Computed values

formula & method & remark & result \\
\hline
a-(SiO2)0.87(Al2O3)0.13 & r²SCAN+rVV10 & a learned potential made the glass; the cells have voids & mean Born charge (Al) 2.64 e; mean Born charge (O) -1.62 e; mean Born charge (Si) 3.19 e \\
a-Ge27As23Se31S19 (at.%) & r²SCAN+rVV10 & a learned potential made the glass & mean Born charge (As) 0.48 e; mean Born charge (Ge) 2.29 e; mean Born charge (S) -1.68 e; mean Born charge (Se) -1.34 e \\
a-La0.54Y0.24Al0.22O0.766N0.49 & r²SCAN+rVV10 & a learned potential made the glass & mean Born charge (Al) 2.48 e; mean Born charge (La) 3.94 e; mean Born charge (N) -3.11 e; mean Born charge (O) -2.60 e; mean Born charge (Y) 3.54 e \\
a-(In2O3)0.655(Ga2O3)0.164(ZnO)0.182 & r²SCAN+rVV10 & a learned potential made the glass & mean Born charge (Ga) 2.93 e; mean Born charge (In) 3.24 e; mean Born charge (O) -2.12 e; mean Born charge (Zn) 2.17 e \\
a-Sn9Sb16Se75 (at.%) & r²SCAN+rVV10 & a learned potential made the glass & mean Born charge (Sb) 3.01 e; mean Born charge (Se) -1.02 e; mean Born charge (Sn) 3.15 e \\
a-Ge30Te21S49 (at.%) & r²SCAN+rVV10 & a learned potential made the glass & mean Born charge (Ge) 2.48 e; mean Born charge (S) -1.49 e; mean Born charge (Te) -0.12 e \\
a-Ge25Te27Se48 (at.%) & r²SCAN+rVV10 & a learned potential made the glass & mean Born charge (Ge) 2.43 e; mean Born charge (Se) -1.26 e; mean Born charge (Te) -0.01 e \\
a-Ge39Te32Se29 (at.%) & r²SCAN+rVV10 & a learned potential made the glass & mean Born charge (Ge) 2.18 e; mean Born charge (Se) -1.71 e; mean Born charge (Te) -1.09 e \\
a-(TiO2)0.788(ZnO)0.176(Ta2O5)0.036 & r²SCAN+rVV10 & a learned potential made the glass & mean Born charge (O) -2.61 e; mean Born charge (Ta) 6.42 e; mean Born charge (Ti) 5.24 e; mean Born charge (Zn) 2.47 e \\
a-(Al2O3)0.8(B2O3)0.2 & r²SCAN+rVV10 & a learned potential made the glass & mean Born charge (Al) 2.79 e; mean Born charge (B) 2.23 e; mean Born charge (O) -1.79 e \\
amorphous Al64Sr27Si9 oxide & r²SCAN+rVV10 & a learned potential made the glass & mean Born charge (Al) 2.57 e; mean Born charge (O) -1.82 e; mean Born charge (Si) 3.01 e; mean Born charge (Sr) 2.42 e \\
a-(Al2O3)0.399(SiO2)0.35(MgO)0.252 & r²SCAN+rVV10 & a learned potential made the glass & mean Born charge (Al) 2.75 e; mean Born charge (Mg) 2.06 e; mean Born charge (O) -1.77 e; mean Born charge (Si) 3.08 e \\